DFT results

Ti3Ru2Rh2Sn4 (space group R-3m, no. 166); DFT-r2SCAN; volume: 18.9 Å³ per atom
ThScSi (space group I4/mmm, no. 139); DFT-r2SCAN; largest atomic moment: 0.28 μB; magnetisation: 0.11 T; size of the spin polarisation at Fermi level: 24 %; lead of parallel spins over the best other order: 3 meV per magnetic atom
MgNiTc2O6 (space group R3, no. 146); r2SCAN+U; density: 5.92 g/cm³; energy above competing phases: 26 meV/atom
PbHgF6 (space group P-6); DFT-r2SCAN; density: 8.05 g/cm³; cohesive energy: 2.94 eV/atom
K4BaO3 (space group Imm2); DFT-HSE06; volume: 24.0 Å³ per atom
Co2NiP (space group I-4, no. 82); DFT-r2SCAN; energy of formation: -0.30 eV per atom
MnNi2Cu (space group I4/mmm); DFT-PBE; largest atomic moment: 3.21 μB; magnetisation: 0.00 T; size of the spin polarisation at Fermi level: 0.0 %; lead of parallel spins over the best other order: -35 meV per magnetic atom
Sc2Pd2In (space group P4/mbm, no. 127); DFT-r2SCAN; density: 7.31 g/cm³; energy above competing phases: -16 meV/atom; cohesive energy: 4.60 eV/atom; states at Fermi level: 0.43 per eV per atom
UCrC2 (space group Pnma, no. 62); DFT-r2SCAN; volume: 11.7 Å³ per atom
BaBe4O5 (space group Cmm2, no. 35); DFT-r2SCAN; net moment: 0.00 μB per atom
CrTiN2 (space group P4/mmm, no. 123); DFT-PBE; volume: 9.2 Å³ per atom
CaCO3 (space group P21/m); DFT-HSE06; calculated band gap: 6.34 eV
Ti2PS (space group P63/mmc, no. 194); DFT-PBE; net moment: 0.00 μB per atom
SrHfTeO6 (space group P312); DFT-HSE06; calculated band gap: 4.61 eV
Bi2Al5Se8Br5 (space group P3m1, no. 156); r2SCAN+D4; volume: 28.5 Å³ per atom
PbSb2Te4 (space group R-3m); DFT-HSE06; calculated least direct gap: 0.41 eV
Ca2GdF7 (space group Immm, no. 71); DFT-r2SCAN (remark: the magnetic order is undecided); net moment: 0.70 μB per atom
La3O4I (space group P4/mmm); r2SCAN+rVV10; net moment: 0.00 μB per atom
TiBeB (space group Cmcm, no. 63); DFT-PBE; energy of formation: -0.41 eV per atom
Sr2LuVO6 (space group Cmc21, no. 36); DFT-r2SCAN; net moment: 0.00 μB per atom
CoPd4Be5 (space group P4/mmm, no. 123); DFT-r2SCAN; bulk modulus: 194 GPa
TiTaO4 (space group Cmmm, no. 65); r2SCAN+U; largest atomic moment: 0.69 μB; magnetisation: 0.00 T
Y2GaGe2 (space group Immm); DFT-r2SCAN; energy of formation: -0.80 eV per atom
BeCN2 (space group I-4m2, no. 119); r2SCAN+rVV10; net moment: 0.00 μB per atom